1. AuBa2 (Fd-3m), (001)-oriented surface, d_slab = 9.9 Å: PBEsol work function φ 2.5 eV
2. PtTi (Pnma), (001)-oriented surface, d_slab = 8.2 Å: TM work function φ 4.0 eV
3. InNbTi2 (Fm-3m), (110)-oriented surface, d_slab = 11.6 Å: PBEsol work function φ 4.5 eV
4. In2ZnRh2 (P4/mbm), (100)-oriented surface, d_slab = 6.5 Å: PBEsol work function φ 4.3 eV
5. La2ZnIn (P4/mmm), (110) surface, 10.6 Å film: rev-vdW-DF2 (remark: doubtful: the cells may differ in a second way, such as a distortion that only some of them made, so their differences needn't come from the stated change) work function φ 3.1 eV
6. GaPd2Sr (P6_3/mmc), (10-10)-oriented surface, d_slab = 7.5 Å: r2SCAN+SOC work function φ 3.2 eV
7. titanium digermanide (TiGe2), (0001)-oriented film, ≈11 Å thick, Ti → Hf substitution at the outermost Ti sites: PBEsol work function φ 3.8 eV
8. Pt2Pd (I4/mmm), (110) surface, 9.8 Å film: LDA work function φ 5.8 eV